First-principles data

| Crystal | Space group | Case | Functional | Remark | Result | experiment |
|---|---|---|---|---|---|---|
| Na2AuBi | Cmcm | - | HISS | - | computed smallest valence-to-conduction band gap at the same k-point 0.797 eV | - |
| SrCaY2Au4Zn4 | C2/m | -1.2% biaxial strain in the (001) plane | DFT-HSE06 | - | total energy per atom referenced to zero strain 1.929 meV per atom; mean in-plane normal stress in the tension-positive convention -1.105 GPa | - |
| Bi2MgTe4 | #166 | +3.6% shear strain between [0001] and [1-100] | GFN1-xTB (tight binding) | - | total energy per atom referenced to zero strain 3.101 meV per atom; τ 1.162 GPa | - |
| Li2TiN2 | P-3m1 | - | DFT-r2SCAN | doubtful | ε_s 155.2 | - |
| tungsten trioxide | #60 | +1% uniaxial strain along [100] | DFT-PBEsol | - | computed band gap 1.46 eV | unstrained WO3 (P21/c): band gap = 2.6 eV (bulk) |
| Al2NiZn2Zr3Mg | #38 | - | DFT-PBEsol | doubtful | intrinsic resistivity at 300 K 104.6 μΩ-cm | - |
| CuLa2C | #71 | - | DFT-HSE06 | - | electronic DOS in a window of about ±0.2 eV centered on the Fermi energy 0.532 states/eV per atom; mean Fermi speed 3.954 10⁵ m/s | - |
| ordered CdSe0.2Te0.8 | #44 | - | DFT-r2SCAN | - | reciprocal of the direction-averaged inverse hole effective mass 0.224 m_0 | - |